[PET-OMAD-S (machine-learned potential)] GaBN2 in P3m1: C44 = 127.1 GPa, isotropic Poisson ratio (VRH) = 0.274, empirical Vickers hardness estimate = 19.40 GPa, vL (polycrystal) = 8.866 km s⁻¹, polycrystalline transverse sound velocity = 4.946 km s⁻¹, Debye temperature (elastic) = 800.8 K
[DFT-LDA] HfGeSi₄N₈ in R3m, (101̄0) in-plane biaxial strain of -3%: atomic volume = 8.9 Å³/atom
[optB88-vdW] potassium copper trichloride in Pm3̄m: formation energy from the elements = -1.39 eV/atom [experimental value: KCuCl3 (P21/c): formation enthalpy -667 kJ/mol (single crystal, 298.15 K)]
[HSE06@PBE] Na2LiAg2F5 in Imm2, at 6 GPa: theoretical minimum direct energy gap = 3.315 eV
[DFT (PBEsol)] LiNbO3-type magnesium metastannate, -3% [0001] uniaxial strain: unit cell dimension a = 5.295 angstrom, cell parameter along the c axis = 13.62 angstrom, ρ = 5.752 g/cm^3, average nearest-neighbor distance ⟨dNN⟩ = 2.034 angstrom, d_min(O–first shell) = 2.034 angstrom, maximum distance from O to its first-shell neighbors = 2.166 angstrom
[r2SCAN meta-GGA] cuprite cuprous oxide, (110) in-plane biaxial strain of +1.2% (remark: without LO-TO splitting): ω_max(Γ) = 653 cm^-1 [experimental value: unstrained Cu2O (Pn-3m): highest zone-centre phonon 79 meV (Γ4- (Γ15-) mode)]
[Stillinger-Weber (force field)] ordered ZnS₀.₅Te₀.₅ in P3m1, (112̄0) in-plane biaxial strain of -0.75%: lowest optical phonon frequency at Γ (imaginary shown as negative) = 84.48 cm^-1
[DFT (PBE)] PbSiO₄ in F4̄3m: bulk elastic modulus = 82 GPa
[DFT (PBEsol)] Li₂SrGa₂ in I4/mmm, (001)-plane biaxial strain: +3%, cell clamped out of plane: average nearest-neighbor distance ⟨dNN⟩ = 2.730 angstrom, maximum distance from Ga to its first-shell neighbors = 2.708 angstrom
[PET-MAD-S 1.6 (machine-learned potential)] ordered ZrSSe₀.₂₅Te₀.₇₅ in R3m: lowest optical phonon frequency at Γ (imaginary shown as negative) = 58.41 cm^-1
[SevenNet-0 (machine-learned potential)] MgGe₂O₅ in Cmcm: lowest optical phonon frequency at Γ (imaginary shown as negative) = 113.5 cm^-1
[LDA+SOC] B2 NiMn in Pm3̄m: net spin moment = 2.11 μB/atom